Compound, Symmetry, System, expt., Functional, Remark, Result
AlC₂Zr₃ MAX phase, P6₃/mmc, -, -, r²SCAN+rVV10, -, particle elongation (Gibbs–Wulff construction) 1.03; flatness of the Wulff construction 1; Wulff area ratio A_{hkl}/A_total for the dominant form 46 %; average surface energy of the equilibrium crystal shape 2.249 J m⁻²; ΔEf (5 nm particle) -0.584 eV/atom; sphericity of the equilibrium crystal shape 0.94
BiIn₇P₈S₈Zn₈, R3m, -, -, B3LYP, -, average volume per atom 24.5 Å3/atom
Ag₄Ce₃Sn₄, Immm, (110) surface, -, r2SCAN, -, surface energy per unit area 1.03 J m⁻²
Ba₉O₂₄Sc₂Si₆, R3̄, (011̄2) surface, -, r2SCAN, perhaps lowered by a distortion, surface energy per unit area 1.10 J m⁻²
Cl₄Pt₄Te₃, P1̄, -, -, HSE06+D3, -, calculated band-gap energy 1.07 eV
CsCu₄Se₃, P4/mmm, -, -, r2SCAN, -, magnetic moment 0.00 μB per atom
walstromite (BaCa₂O₉Si₃), -, -, -, HSE06, -, calculated band-gap energy 6.51 eV
Mg₂N₃Ta, Cmc2₁, -, -, HSE06, -, calculated minimum direct band gap 4.40 eV; calculated band gap with SOC 4.19 eV; D_calc 5.71 g/cc; E_hull (compound itself excluded from the hull) 60 meV per atom
CoCr₂Se₄, C2/m, "(201̄) surface, slab: large", -, r2SCAN, -, chlorine adsorption energy calculated with the r²SCAN functional -0.15 eV; ΔE_ads(H₂O) at the r²SCAN level -0.84 eV; r2SCAN adsorption energy of Cl relative to that of H₂O 0.69 eV
AsS₂Sc₃, Immm, -, -, r²SCAN+rVV10, -, average volume per atom 18.5 Å3/atom
defect chalcopyrite ZnGa2Te4, I-4, -, "density = 5.67 g/cm³ (defect chalcopyrite, structure assignment uncertain)", r2SCAN, -, D_calc 5.50 g/cc; E_hull (compound itself excluded from the hull) -16 meV per atom; crystal binding energy relative to isolated atoms 2.78 eV/atom
Cs₂O₃Zr, Cmcm, -, -, r2SCAN, -, single-particle level of the hole polaron measured from the VBM 2.13 eV; stabilisation energy of the self-trapped hole relative to the delocalised hole 0.74 eV; energy level above the VBM of a hole self-trapped on O 2.13 eV
FeO₃Ti, P1̄, -, "FeO3Ti (ilmenite, R-3): density = 4.786 g/cm³ (298 K, X-ray cell volume)", r²SCAN+U, -, D_calc 4.74 g/cc; E_hull (compound itself excluded from the hull) -15 meV per atom
MnSi₁₆Ti₁₅, Cm, -, -, r2SCAN, -, maximum local magnetic moment 3.26 μ_B; net magnetization 0.08 T; magnitude of the spin polarisation of the Fermi-level density of states 21 %; energetic preference for ferromagnetism over the lowest-lying alternative ordering 8 meV per magnetic atom
O₁₂Ti₃W₂, Pbcn, Naᵢ defect, -, "r²SCAN, against HSE06's band edges", -, "position of the defect's donor level below E_CBM 0.20 eV; trap depth of the deepest defect level, relative to the nearest band edge 0.20 eV"
NbRh₄₈W₁₅, Fmm2, -, -, r2SCAN, -, average volume per atom 14.1 Å3/atom
LaMn2P2, I4/mmm, -, -, r2SCAN, -, calculated band-gap energy 0.00 eV
AlO₂Rb, Fd3̄m, -, -, DD-r²SCANH with spin-orbit coupling, -, DD-r2SCANH minimum direct gap minus fundamental gap 0.00 eV
BaHf4Se8, R-3m, -, -, r²SCAN+rVV10, -, K0 38 GPa
NiRh₂Te₂, Ibam, -, -, r2SCAN, -, magnetic moment 0.00 μB per atom
NiSc₃Si₃, C2/m, -, -, r²SCAN+rVV10, -, magnetic moment 0.00 μB per atom
Au2SnSe3, Cc, (11-2) surface, -, r²SCAN+rVV10, perhaps lowered by a distortion, surface energy per unit area 0.44 J m⁻²
MnFe4SiB2, C2/m, -, -, r2SCAN, -, shear modulus of elasticity 127 GPa; E 314 GPa
defect chalcopyrite Ga₂HgTe₄, -, -, -, "the study of doping limits (r²SCAN+rVV10, against HSE06's band edges)", -, n-type doping limit (E_CBM − EF) 0.32 eV; EF − EV at the p-type doping limit 0.16 eV